First-principles data

Mg at an Ru site in a-Ru70Ta30, arithmetic mean over sites by DFT (r2SCAN) (remark: not checked against measurements; a learned potential made the glass; only 1 site gave a value; sites were chosen for an easy hop of the host's atom) => binding energy with an adjacent ruthenium vacancy, positive when binding is favorable 0.28 eV, E_m (hop into adjacent Ru vacancy) 0.11 eV
La on Ru's site in amorphous Ru46W28N26, mean over sites by PBEsol on r2SCAN geometries (remark: not checked against measurements; a learned potential made the glass; some hops differ from the host atom's; only 1 site gave a value; sites were chosen for an easy hop of the host's atom) => binding energy with an adjacent ruthenium vacancy, positive when binding is favorable 2.57 eV
V at an Ru site in a-Ru50Ti50, arithmetic mean over sites by PBEsol on r2SCAN geometries (remark: not checked against measurements; a learned potential made the glass; sites were chosen for an easy hop of the host's atom) => binding energy with an adjacent ruthenium vacancy, positive when binding is favorable -0.34 eV, E_m (hop into adjacent Ru vacancy) 0.43 eV